Simulation summary

cubic TiAg$_3$Se$_4$ (P$\bar{4}$3m) | r2SCAN+rVV10 (remark: has imaginary modes) | phonon ω$_{min}$ (imaginary modes negative) -14 cm^-1 | maximum phonon frequency 319 cm^-1